We ran r2SCAN on a (001)-oriented surface of Hf$_4$TiN$_5$ (hafnium titanium nitride) (space group I4/m) (6.7-Å-thick slab) and found that its mean nearest-neighbour (NN) spacing is 2.162 Å, its film thickness t from the outermost nuclear positions is 4.668 Å and its separation of the closest pair of atoms is 2.011 Å.